Calculated properties

According to r2SCAN+rVV10, a Cl atom (bonded to Ti, and to Zr of the surface; one of 2 alike) of intact adsorbed TiCl4 on hydroxylated monoclinic ZrO2(-111), with 4.5 bridging OH per nm² (coverage 0.75 per nm²) (remark: a bond of the surface opens) has a Cl–Ti bond length of 2.49 angstrom, a r(Cl_ads–Zr_surf) of 2.72 angstrom and a height along the surface normal, measured from the adsorbate-free slab's topmost heavy atom of 0.7 angstrom.